DFT results

According to HSE06 + SOC, p-type carriers in tetragonal Cu3PSe4 (I-42m) has a Seebeck coefficient (1e+18 cm⁻³ doping, 300 K) of 502 μV/K, a Seebeck coefficient (1e+19 cm⁻³ doping, 300 K) of 311 μV/K, a Seebeck coefficient (1e+20 cm⁻³ doping, 300 K) of 146 μV/K and a Seebeck coefficient (1e+21 cm⁻³ doping, 300 K) of 55 μV/K. According to HSE06 + SOC, p-type carriers in tetragonal InCd2CuS4 (I-42m) has a Seebeck coefficient (1e+18 cm⁻³ doping, 300 K) of 618 μV/K, a Seebeck coefficient (1e+19 cm⁻³ doping, 300 K) of 421 μV/K, a Seebeck coefficient (1e+20 cm⁻³ doping, 300 K) of 230 μV/K and a Seebeck coefficient (1e+21 cm⁻³ doping, 300 K) of 75 μV/K. At the HSE06 + SOC level, electrons in CaMg2N2 (P-3m1) shows a Seebeck coefficient (1e+18 cm⁻³ doping, 300 K) of -312 μV/K, a Seebeck coefficient (1e+19 cm⁻³ doping, 300 K) of -135 μV/K and a Seebeck coefficient (1e+20 cm⁻³ doping, 300 K) of -45 μV/K. At the HSE06 + SOC level, p-type carriers in trigonal ScAgSe2 (P-3m1) shows a Seebeck coefficient (1e+18 cm⁻³ doping, 300 K) of 347 μV/K, a Seebeck coefficient (1e+19 cm⁻³ doping, 300 K) of 165 μV/K, a Seebeck coefficient (1e+20 cm⁻³ doping, 300 K) of 59 μV/K and a Seebeck coefficient (1e+21 cm⁻³ doping, 300 K) of 68 μV/K. According to HSE06 + SOC, p-type carriers in tetragonal Cu2La2O2TeSe (P4mm) has a Seebeck coefficient (1e+18 cm⁻³ doping, 300 K) of 440 μV/K, a Seebeck coefficient (1e+19 cm⁻³ doping, 300 K) of 250 μV/K, a Seebeck coefficient (1e+20 cm⁻³ doping, 300 K) of 105 μV/K and a Seebeck coefficient (1e+21 cm⁻³ doping, 300 K) of 40 μV/K. At the r²SCAN + SOC level, electrons in MgCdTe2 (Pmc21) shows a Seebeck coefficient (1e+18 cm⁻³ doping, 300 K) of -263 μV/K, a Seebeck coefficient (1e+19 cm⁻³ doping, 300 K) of -100 μV/K and a Seebeck coefficient (1e+20 cm⁻³ doping, 300 K) of -26 μV/K. According to r²SCAN + SOC, electrons as charge carriers in C15b Laves phase SnCu4Mg (remark: The undoped crystal's own electrons and holes change the coefficient by 10 μV/K or more up to 10²¹ per cm³ at 300 K, up to 10²¹ at 600 K and up to 10²¹ at 900 K, and the second set's often at heavier doping and lower temperature too. Those values, of which some even have their sign reversed, hang on the overlap, and on giving electrons and holes the same relaxation time. r2SCAN can close a real gap. HSE06 gives these bands no gap) has a Seebeck coefficient (1e+18 cm⁻³ doping, 300 K) of 6 μV/K, a Seebeck coefficient (1e+19 cm⁻³ doping, 300 K) of 6 μV/K, a Seebeck coefficient (1e+20 cm⁻³ doping, 300 K) of 5 μV/K and a Seebeck coefficient (1e+21 cm⁻³ doping, 300 K) of 3 μV/K. According to HSE06 + SOC, electrons as charge carriers in rhombohedral In4HgP4S (R3m) has a Seebeck coefficient (1e+18 cm⁻³ doping, 300 K) of -197 μV/K and a Seebeck coefficient (1e+19 cm⁻³ doping, 300 K) of -64 μV/K. At the HSE06 + SOC level, electrons as charge carriers in triclinic Ba2UO10P2 (P-1) (remark: The electrons are so heavy that they may hop rather than move in bands, which the calculation assumes) shows a Seebeck coefficient (1e+18 cm⁻³ doping, 300 K) of -768 μV/K, a Seebeck coefficient (1e+19 cm⁻³ doping, 300 K) of -570 μV/K, a Seebeck coefficient (1e+20 cm⁻³ doping, 300 K) of -371 μV/K and a Seebeck coefficient (1e+21 cm⁻³ doping, 300 K) of -164 μV/K. At the HSE06 + SOC level, electrons as charge carriers in double perovskite MoMgBa2O6 shows a Seebeck coefficient (1e+18 cm⁻³ doping, 300 K) of -621 μV/K, a Seebeck coefficient (1e+19 cm⁻³ doping, 300 K) of -423 μV/K, a Seebeck coefficient (1e+20 cm⁻³ doping, 300 K) of -231 μV/K and a Seebeck coefficient (1e+21 cm⁻³ doping, 300 K) of -80 μV/K. At the r²SCAN + SOC level, p-type carriers in triclinic Li3B7O12 (P-1) (remark: The holes are so heavy that they may hop rather than move in bands, which the calculation assumes) shows a Seebeck coefficient (1e+18 cm⁻³ doping, 300 K) of 714 μV/K, a Seebeck coefficient (1e+19 cm⁻³ doping, 300 K) of 516 μV/K, a Seebeck coefficient (1e+20 cm⁻³ doping, 300 K) of 318 μV/K and a Seebeck coefficient (1e+21 cm⁻³ doping, 300 K) of 114 μV/K. According to HSE06 + SOC, p-type carriers in hexagonal ZnCaGe (P-6m2) has a Seebeck coefficient (1e+18 cm⁻³ doping, 300 K) of -13 μV/K, a Seebeck coefficient (1e+19 cm⁻³ doping, 300 K) of -13 μV/K, a Seebeck coefficient (1e+20 cm⁻³ doping, 300 K) of -12 μV/K and a Seebeck coefficient (1e+21 cm⁻³ doping, 300 K) of 14 μV/K.